Calculated properties

We ran r2SCAN+rVV10 on the reaction Ru(tmm)(CO)3 → Ru(tmm)(CO)2* + CO* (Ru(tmm)(CO)3 = tricarbonyl(trimethylenemethane)ruthenium) at a full inhibitor layer of 1,2,4-triazole (bound by triazole → C2H2N3* + ½ H2; 5.4 per nm²), less one molecule per cell, on bare Cu(111) surface (1.48 nm² cell) (remark: not checked against measurements; a spectator ligand has slipped on or left its metal; the inhibitors move aside, over an unknown barrier) and found that its reaction energy before product desorption, relative to the separated reactants is 0.46 eV.

We ran HSE06-D3(BJ)//r2SCAN+rVV10 on the reaction HfCl4 → HfCl3* + Cl* at a full inhibitor layer of (dimethylamino)trimethylsilane (bound by SiMe3(NMe2) + H* → SiC3H9* + C2H7N; 2.8 per nm²) on hydroxylated wurtzite ZnO(0001), with 5.6 bridging OH per nm² (1.44 nm² cell) (remark: not checked against measurements; a product has no bond to the surface, and might desorb; a surface atom is drawn up, over an unknown barrier; the polar slab has an unscreened field) and found that its reaction energy before product desorption, relative to the separated reactants is -0.85 eV.

When the reaction Ru(CO)3(dmbd·H)* + H2 → Ru(CO)2(dmbd·H)(H2)* + CO on TiN(111), with a full layer of O in the places of the next N, and H on one O in three, carrying the product of O-H* + Ru(dmbd)(CO)3 → O-Ru(CO)3(dmbd·H)* (0.93 nm² cell) is calculated with optB88-vdW//r2SCAN+rVV10 (remark: not checked against measurements; includes a rearrangement of the surface), the activation energy Ea referenced to the adsorbed state is 0.64 eV.

We ran rev-vdW-DF2//r2SCAN+rVV10 on the reaction Si(nPr)(OMe)3 → Si(nPr)(OMe)2* + OMe* (Si(nPr)(OMe)3 = trimethoxy(propyl)silane) on wurtzite CoO(0001) with 5.7 bridging OH per nm² (a model of cobalt's native oxide) (1.40 nm² cell) (remark: r2SCAN+rVV10 missed its lab check on barriers; a higher saddle may lie on the way; a lower path may exist; this method nearly closes the oxide's gap) and found that its apparent barrier (transition state vs. separated reactants) is -0.50 eV.

We ran rev-vdW-DF2//r2SCAN+rVV10 on the reaction Ru(chd)(CO)3 → Ru(CO)3* + chd* (Ru(chd)(CO)3 = tricarbonyl(1,3-cyclohexadiene)ruthenium) on bare Co(0001) surface (0.84 nm² cell) (remark: not checked against measurements) and found that its ΔE_rxn (separated reactants → adsorbed products, surface annealed) is -2.58 eV.

We ran transition-state theory on rev-vdW-DF2//r2SCAN+rVV10 on the reaction C2H5S* → C2H5* + S* at a full inhibitor layer of diethyl disulfide (bound by Et2S2 → 2 C2H5S*; 2.7 per nm²) on bare W(110) surface (1.48 nm² cell) (remark: r2SCAN+rVV10 missed its lab check on layers' densities and losses; the products may lie far above their lowest places; with estimated vibrations) and found that its log10 kr (reverse reaction, kr in s⁻¹) at 250 °C is 3.7.

We ran transition-state theory on ωB97M-V//r2SCAN+rVV10 on the reaction O-H* + Hf(MeCp)2Me(OMe) → O-Hf(MeCp)2(OMe)* + CH4 (Hf(MeCp)2Me(OMe) = methoxo(methyl)bis(methylcyclopentadienyl)hafnium) on OH/H-terminated Si(100)-(2×1) (one of each per dimer, all OH on the same side of the dimer row) (1.18 nm² cell, gas at 10 Pa) (remark: r2SCAN+rVV10 missed its lab check on sticking probabilities; with estimated vibrations) and found that its log10 of the net rate per site in s⁻¹ at 150 °C, ignoring competing reactions is 0.0, its log10 of the net rate per site in s⁻¹ at 250 °C, ignoring competing reactions is -1.1, its log10 of the net rate per site in s⁻¹ at 350 °C, ignoring competing reactions is -1.8 and its log10 of the net rate per site in s⁻¹ at 450 °C, ignoring competing reactions is -2.3.

When the reaction Ru(PhEt)(Et-chd) → Ru(PhEt)* + Et-chd (Ru(PhEt)(Et-chd) = (1-ethyl-1,4-cyclohexadiene)(ethylbenzene)ruthenium) at a full inhibitor layer of (dimethylamino)trimethylsilane (bound by SiMe3(NMe2) + H* → SiC3H9* + C2H7N; 2.8 per nm²) on amorphous SiO2 with 4.1 OH per 100 Å² of surface (1.45 nm² cell, gas at 10 Pa) is calculated with transition-state theory on optB88-vdW//r2SCAN+rVV10 (remark: not checked against measurements; a higher saddle may lie on the way; crowded by its periodic images; from a constrained structure, not a true saddle; one patch of a glass that a learned potential made; other bonds change too; the constraint may raise the top; the slab has a lower form; the true top may be higher; with estimated vibrations), the log10 of the net rate per site in s⁻¹ at 150 °C, ignoring competing reactions is -38.3, the log10 of the net rate per site in s⁻¹ at 250 °C, ignoring competing reactions is -31.4 and the log10 of the net rate per site in s⁻¹ at 350 °C, ignoring competing reactions is -26.7.

When the reaction Hf(NMe2)4 → Hf(NMe2)3* + NMe2* (Hf(NMe2)4 = tetrakis(dimethylamido)hafnium) at a full inhibitor layer of (dimethylamino)trimethylsilane (bound by SiMe3(NMe2) → SiC3H9* + C2H6N*; 1.3 per nm²), less one molecule per cell, on bare C54-TiSi2(001) (1.57 nm² cell, gas at 10 Pa) is calculated with transition-state theory on r2SCAN+rVV10 (remark: not checked against measurements; the slab has a lower form; with estimated vibrations), the kB T² d ln k/dT for the reaction from the adsorbed state at 250 °C is 0.62 eV and the log10 k_fwd (k_fwd in s⁻¹, adsorbed reactant) at 250 °C is 7.1.

We ran HSE06-D3(BJ)//r2SCAN+rVV10 on the reaction O-[C4H12NSi]* + MoO2Cl2 → O-MoO2Cl* + [C4H12NSi]Cl at a full inhibitor layer of bis(dimethylamino)dimethylsilane (bound by SiMe2(NMe2)2 + H* → SiC4H12N* + C2H7N; 2.0 per nm²), less one molecule per cell, on Mo native oxide, modeled as a-MoO3 with 4.1 OH/nm² (1.46 nm² cell) (remark: not checked against measurements; one patch of a glass that a learned potential made) and found that its apparent barrier (transition state vs. separated reactants) is 0.79 eV, its activation energy Ea referenced to the adsorbed state is 1.63 eV, its reaction energy before product desorption, relative to the separated reactants is -0.05 eV and its overall energy change of reaction from isolated reactants to isolated products is 0.82 eV.

We ran ωB97M-V//r2SCAN+rVV10 on the reaction Ru(EtCp)* + H2 → RuH* + EtCpH on hydroxylated monoclinic ZrO2(-111), with 4.5 bridging OH per nm², carrying the product of O-H* + Ru(EtCp)(dmpd) → O-Ru(EtCp)* + Hdmpd (1.33 nm² cell) (remark: not checked against measurements; a barrierless path may exist; from a constrained structure, not a true saddle; includes a rearrangement of the surface) and found that its activation energy Ea referenced to the adsorbed state is 0.30 eV.

When the reaction Hf(NMe2)4 → C8H23HfN4* + H* (by C-H scission, on the surface's metal atoms; Hf(NMe2)4 = tetrakis(dimethylamido)hafnium) at a full inhibitor layer of butanethiol (bound by BuSH → C4H9S* + ½ H2; 5.0 per nm²) on molybdenum (110) surface with an ordered (2×1) oxygen adlayer in three-fold hollows at half-monolayer coverage (1.82 nm² cell, gas at 10 Pa) is calculated with transition-state theory on optB88-vdW//r2SCAN+rVV10 (remark: not checked against measurements; a higher saddle may lie on the way; an unconfirmed saddle; its electronic state is in doubt; with estimated vibrations), the log10 k_fwd (k_fwd in s⁻¹, adsorbed reactant) at 250 °C is -27.9.